Calculated properties

crystal, symmetry, system, theory, result
Ti3PtAu2, P4/mmm, -, PBEsol+DMFT, largest lasting magnetic moment of any d shell in the paramagnetic regime 0.607 Bohr magnetons; largest instantaneous d-shell moment m_inst 1.751 Bohr magnetons; mass enhancement factor 1.403
nickel germanide, "P213, no. 198", -, PBEsol+DMFT, largest lasting magnetic moment of any d shell in the paramagnetic regime 0.031 Bohr magnetons; largest instantaneous d-shell moment m_inst 0.974 Bohr magnetons; mass enhancement factor 1.189
Mn2FeGa3, P4/mmm, -, PBEsol+DMFT, largest lasting magnetic moment of any d shell in the paramagnetic regime 2.752 Bohr magnetons; largest instantaneous d-shell moment m_inst 3.107 Bohr magnetons
niobium diselenide, "C2/m, no. 12", -, PBEsol+DMFT, largest lasting magnetic moment of any d shell in the paramagnetic regime 0.185 Bohr magnetons; largest instantaneous d-shell moment m_inst 1.707 Bohr magnetons; mass enhancement factor 1.125
MnOs6Al5, Cmmm, on the lattice of MnFe6Al5, PBEsol+DMFT, largest lasting magnetic moment of any d shell in the paramagnetic regime 2.179 Bohr magnetons; largest instantaneous d-shell moment m_inst 2.614 Bohr magnetons
Ti2V3Rh, R-3m, -, PBEsol+DMFT, largest lasting magnetic moment of any d shell in the paramagnetic regime 0.185 Bohr magnetons; largest instantaneous d-shell moment m_inst 1.909 Bohr magnetons; mass enhancement factor 1.243
Mn3Co4Si, I4/mmm, -, PBEsol+DMFT, largest lasting magnetic moment of any d shell in the paramagnetic regime 3.262 Bohr magnetons; largest instantaneous d-shell moment m_inst 3.482 Bohr magnetons
Fe3CoMnNi, "P4mm, no. 99", under biaxial strain of -1.6% in the (001) plane, PBEsol+DMFT, largest lasting magnetic moment of any d shell in the paramagnetic regime 2.329 Bohr magnetons; largest instantaneous d-shell moment m_inst 2.630 Bohr magnetons
TiVSn2S8, "P2/m, no. 10", under biaxial strain of +1% in the (001) plane, PBEsol+DMFT, largest lasting magnetic moment of any d shell in the paramagnetic regime 0.913 Bohr magnetons; largest instantaneous d-shell moment m_inst 1.872 Bohr magnetons; mass enhancement factor 1.769
Pt2Ni9Ge, "I4/mmm, no. 139", I4/mmm atomic arrangement with 56% mixed pairs, PBEsol+DMFT, largest lasting magnetic moment of any d shell in the paramagnetic regime 0.296 Bohr magnetons; largest instantaneous d-shell moment m_inst 1.045 Bohr magnetons; mass enhancement factor 1.866
D019 Ti3Sn, P63/mmc, -, PBEsol+DMFT, largest lasting magnetic moment of any d shell in the paramagnetic regime 0.240 Bohr magnetons; largest instantaneous d-shell moment m_inst 1.689 Bohr magnetons; mass enhancement factor 1.285
FeCo2Sn, "P4/mmm, no. 123", -, PBEsol+DMFT, largest lasting magnetic moment of any d shell in the paramagnetic regime 2.541 Bohr magnetons; largest instantaneous d-shell moment m_inst 2.735 Bohr magnetons